DFT results

non-crystalline Zr–Si–O (16.7 at.% Zr, 16.7 at.% Si and 66.7 at.% O), Nb_Zr defect, average over sites, Fermi level at the valence band maximum, elemental references bcc Nb and ω-phase Zr; DFT-r2SCAN (remark: the same calculation in HSE06 failed its lab check; a learned potential made the glass); formation energy of the defect with charge +1: 0.09 eV; formation energy of the defect with charge 0: 3.12 eV; formation energy of the defect with charge -1: 6.92 eV
non-crystalline Si₀.₅₁Li₀.₃₃B₀.₁₆O₁.₄₂₅; r²SCAN+rVV10 (remark: a learned potential made the glass); specific heat capacity in the harmonic approximation at 100 K: 0.317 J g⁻¹ K⁻¹; specific heat capacity in the harmonic approximation at 150 K: 0.501 J g⁻¹ K⁻¹; specific heat capacity in the harmonic approximation at 200 K: 0.656 J g⁻¹ K⁻¹; specific heat capacity in the harmonic approximation at 250 K: 0.784 J g⁻¹ K⁻¹; specific heat capacity in the harmonic approximation at 300 K: 0.891 J g⁻¹ K⁻¹; specific heat capacity in the harmonic approximation at 400 K: 1.05 J g⁻¹ K⁻¹
non-crystalline Ge–Se (10 at.% Ge and 90 at.% Se); r²SCAN+rVV10 (remark: a learned potential made the glass; its conductivities tend to be high); Cahill-Pohl minimum thermal conductivity at 300 K: 0.23 W/mK; high-temperature limit of the Cahill-Pohl minimum thermal conductivity: 0.23 W/mK; longitudinal wave velocity: 1.98 km/s; v_T: 1.05 km/s
non-crystalline Ge₀.₂As₀.₂Te₀.₂₇Se₀.₃₃; r²SCAN with HSE06's shift (remark: a learned potential made the glass; this method failed a lab check: Tauc gap, between like materials); calculated E_Tauc: 1.019 eV